Simulation summary

| Compound | Space group | Theory | Remark | Result |
|---|---|---|---|---|
| Li₃InH₆ | P2₁/c | r2SCAN with spin–orbit coupling | - | valence spin splitting 0.00 meV; valence spin splitting coefficient α 0.00 eV Å; conduction spin splitting 0.00 meV; conduction spin splitting coefficient α 0.00 eV Å |
| A15 Mo₃Ir | - | r²SCAN | - | plasma frequency 4.42 eV; rms Fermi velocity 3.24 ×10⁵ m/s; resistivity times mean free path 9.10 ×10⁻¹⁶ Ω m² |
| Cu2Te3 | C2/m | r2SCAN+rVV10 | - | resistivity times mean free path along worst axis 27.5 ×10⁻¹⁶ Ω m² |
| Co8IrS8 | Fm-3m | r²SCAN | - | plasma frequency 2.01 eV; rms Fermi velocity 2.82 ×10⁵ m/s; resistivity times mean free path 35.0 ×10⁻¹⁶ Ω m² |
| PbLaO₂(NO₃) | Cm | r2SCAN+rVV10 | - | hole mass (at 6° from c) 1.6 m_e; hole mass (along b) 1.8 m_e; hole mass (at 6° from the normal to the bc plane) 14 m_e |
| BaMgSe₂ | Cmcm | r2SCAN+rVV10 | - | field gradient Vzz (Ba) 4.20 ×10²¹ V/m²; field gradient's asymmetry (Ba) 0.74; quadrupole coupling size (Ba) 24.0 MHz; highest NQR line (Ba) 13.1 MHz; field gradient Vzz (Mg) 0.75 ×10²¹ V/m²; field gradient's asymmetry (Mg) 0.43 |
| Hf₂SbSe₂ | R3̄m | r2SCAN+rVV10 | - | electrons per atom (filled shells, Hf 5d) 2.9; electrons per atom (filled shells, Sb 5s) 1.5; band centre from the Fermi level (filled shells, Sb 5s) -10.87 eV; electrons per atom (filled shells, Sb 5p) 3.8; band centre from the Fermi level (filled shells, Sb 5p) -4.03 eV; electrons per atom (filled shells, Se 4p) 4.5 |
| CuMo₃O₁₀·H₂O | Pnma | HSE | - | calculated least direct gap 3.56 eV |
| Na5Co3F12 | P-62m | r2SCAN+U | - | nearest neighbours (Co–F) 1.94 Å; nearest neighbours (Na–F) 2.27 Å |
| Fe3Ni12Ru | P4/mmm | r²SCAN | - | mean Bader charge (Fe) 0.52 e; mean Bader charge (Ni) -0.13 e; mean Bader charge (Ru) -0.05 e |
| ordered Hf₀.₉₃₇₅Zr₀.₀₆₂₅ | P6̄m2 | r²SCAN | - | calculated band gap 0.00 eV |
| SrIrAl | P4/nmm | r²SCAN | - | interband ε2 (0.5 eV) 48; interband ε2 (0.75 eV) 32; interband ε2 (1 eV) 32; interband ε2 (1.25 eV) 34; interband ε2 (1.5 eV) 20; interband ε2 (2 eV) 17 |
| VMnNiPt | Pmmm | r²SCAN | - | magnetisation 0.40 T; spin polarisation at Fermi level -85 % |
| Rb4CeNp3S8 | R-3m | r2SCAN+rVV10 shifted to the HSE06 gap | - | refractive index at 589 nm (across c) 2.91; refractive index at 589 nm (along c) 2.20 |
| NbPd₂Pt₅ | I4/mmm | r²SCAN | - | reflectance (450 nm) 61 %; reflectance (550 nm) 65 %; reflectance (633 nm) 67 %; reflectance (650 nm) 67 % |
| KTl₂CrF₆ | Fm3̄m | HSE | - | calculated band gap 4.63 eV |
| Ca₂ScPt₇Ge₃ | I4̄m2 | r²SCAN | - | permittivity at 633 nm (ε1) -1.3; permittivity at 633 nm (ε2) 24 |
| Ba₂Cu₂AlF₁₂ | P1̄ | r²SCAN | - | elastic constant (C24) 0.3 GPa; elastic constant (C25) 0.6 GPa; elastic constant (C26) -3.4 GPa; elastic constant (C34) -2.6 GPa; elastic constant (C35) -4.2 GPa; elastic constant (C36) -3.4 GPa |
| NaCa₂EuF₈ | I4/mmm | r²SCAN | - | nearest neighbours (Eu–F) 2.33 Å; nearest neighbours (Ca–F) 2.36 Å; nearest neighbours (Na–F) 2.41 Å |
| PdAg₄Au₄ | I4/mmm | r²SCAN | metallic, and in good metals electrons carry most of the heat | bulk over shear modulus 3.81; longitudinal sound speed 3.55 km/s; transverse sound speed 1.56 km/s; mean sound speed 1.76 km/s; Debye temperature 204 K; minimum lattice thermal conductivity 0.56 W/(m K) |
| Mg₂Pd₃Pt | Cmmm | r²SCAN | - | interband ε2 (0.5 eV) 50; interband ε2 (0.75 eV) 41; interband ε2 (1 eV) 36; interband ε2 (1.25 eV) 24; interband ε2 (1.5 eV) 23; interband ε2 (2 eV) 19 |
| K₂LiRh₃F₁₂ | R3̄m | r2SCAN shifted to the HSE06 gap | - | refractive index at 589 nm (across c) 1.72; refractive index at 589 nm (along c) 1.66 |
| TaNbV₂Ni₂ | Amm2 | r²SCAN | - | states at Fermi level with spin-orbit coupling 0.87 per eV per atom; cohesive energy with spin-orbit coupling 5.57 eV/atom |
| Sr2SiS4 | P21/m | r2SCAN shifted to the HSE06 gap | - | refractive index at long wavelengths 2.13; electronic permittivity 4.53; refractive index at 589 nm 2.20; birefringence at long wavelengths 0.040; birefringence at 589 nm 0.043; Abbe number 23 |
| CsPb(BF₄)₃ | Cm | r²SCAN | - | nearest neighbours (B–F) 1.37 Å; nearest neighbours (Pb–F) 2.45 Å; nearest neighbours (Cs–F) 2.95 Å |
| Ru2MoAl | P4/mmm | r²SCAN | - | unscreened plasma energy of free electrons 5.73 eV; least unscreened plasma energy over polarisations 3.11 eV; sunlight absorbed by an opaque piece 41 %; daylight through a 10 nm film 15 %; width of hyperbolic range 0.26 eV; mean interband ε2 from 800 to 2500 nm 16 |
| YZn₂ | Fd3̄m | r²SCAN | - | volume 18.8 Å³ per atom |
| Na₂SrThSe₄ | P2/m | r2SCAN+rVV10 | - | mean electron effective mass 0.83 electron masses |
| Sr₂NiSb₂ | C2/m | r2SCAN+rVV10 | - | mean Bader charge (Sr) 1.39 e; mean Bader charge (Ni) -0.51 e; mean Bader charge (Sb) -1.13 e |
| CuInSn4 | C2/c | r²SCAN | - | electrons per atom (filled shells, Cu 3d) 9.7; band centre from the Fermi level (filled shells, Cu 3d) -3.66 eV; electrons per atom (filled shells, In 5s) 1.3; band centre from the Fermi level (filled shells, In 5s) -4.99 eV; electrons per atom (filled shells, In 5p) 1.8; band centre from the Fermi level (filled shells, In 5p) -3.93 eV |
| Hf₂NiPd₃ | P4mm | r²SCAN | - | colour CIELAB (L*) 68; colour CIELAB (a*) 2; colour CIELAB (b*) 0.00; colour CIELAB (C*) 2 |
| MnPdAsO₆ | C2/c | r2SCAN+U | elastically unstable | elastic constant (C44) 31.6 GPa; elastic constant (C55) 75.9 GPa; elastic constant (C66) 93.3 GPa; elastic constant (C15) 7.8 GPa; elastic constant (C25) 6.4 GPa; elastic constant (C35) 11.5 GPa |